crystal & system & functional & switched charge density along c divided by two (P$_{s}$) [μC/cm2] \\
\hline
wurtzite ZnO with Mg on 33.3% of the cation sites & (0001) film at +2% biaxial strain, one quasi-random Zn32Mg16O48 cell, uniform polarization reversal through the layered hexagonal structure & GGA-PBEsol & 73.4 \\